Calculated properties

formula & symmetry & case & method & remark & result \\
\hline
IrSSb & Pca21, no. 29 & (001) surface plane, S-terminated, with Ir beneath, from the bulk band edges & HSE06 hybrid DFT & - & ionization potential 5.58 eV \\
GeTaS3 & Pnma & (101) surface, ending in Ge over S and S & r2SCAN+rVV10 & - & surface energy 0.15 J/m2 \\
Ga2GeSe & I-42d, no. 122 & Mg_{Ga} & DD-RSH-CAM & further charges may be stable & transition level above valence band (0/-1) 0.51 eV; transition level below conduction band (0/-1) 0.83 eV \\
Al2Ba3SiSn & Imm2, no. 44 & (011) surface plane, Ba-terminated, with Si beneath & r2SCAN meta-GGA & - & work function 2.16 eV \\